First-principles data

Crystal, Space group, Theory, Result
RhRuBa2Si2, P-4m2, r²SCAN+rVV10, ρ × λ (worst axis) 35.6 ×10⁻¹⁶ Ω m²; current spin polarization 57 %
IrTe2Cl, R3m, r²SCAN+rVV10 shifted to the HSE06 gap, refractive index extrapolated to infinite wavelength 3.24; clamped-ion dielectric permittivity ε(∞) 10.5; 589 nm refractive index 4.61; zero-frequency electronic birefringence Δn(0) 0.389; Δn(589 nm) 1.029; direct optical absorption onset E_onset at 1 μm⁻¹ 1.73 eV
NdV2O9I, Pbcm, r2SCAN, effective mass of holes in the b direction 2.7 m_0; effective hole mass along the crystallographic c axis 11 m_0; hole effective mass along [100] 12 m_0
Sc2BaSi3O10, P21/m, r²SCAN shifted to the HSE06 gap, "refractive index for 589 nm light polarised parallel to the b-axis 1.74; refractive index at 589 nm in a direction 49° from the a axis 1.77; n (λ = 589 nm, E at 32° to c) 1.78"
Ca2YAl9, R-3m, r2SCAN, NN Al–Al separation 2.68 angstrom; shortest Ca–Al distance 3.22 angstrom; shortest Y–Al distance 3.22 angstrom
Ca3Y3MnSe8, R-3m, r²SCAN+rVV10, EFG tensor eigenvalue Vzz for Ca 0.66 ×10²¹ V/m²; asymmetry parameter of the electric field gradient at Ca 0.68; Ca quadrupolar coupling magnitude 0.654 MHz; highest Ca NQR frequency 0.133 MHz; EFG tensor eigenvalue Vzz for Y 2.42 ×10²¹ V/m²; asymmetry parameter of the electric field gradient at Y 0.39
ZnSr2AsN, P21/m, r2SCAN, shear modulus μ 35.5 GPa; E 88.0 GPa; Poisson's ratio (μ) 0.24; density ρ 4.84 g cm⁻³; hydrostatic bulk modulus 55.4 GPa; Ranganathan–Ostoja-Starzewski anisotropy index 0.26
SnRh4ZrMg2, P4/mmm, r2SCAN, EFG tensor eigenvalue Vzz for Zr 1.42 ×10²¹ V/m²; asymmetry parameter of the electric field gradient at Zr 0.00; Zr quadrupolar coupling magnitude 6.06 MHz; highest Zr NQR frequency 1.82 MHz; EFG tensor eigenvalue Vzz for Rh -3.39 ×10²¹ V/m²; asymmetry parameter of the electric field gradient at Rh 0.98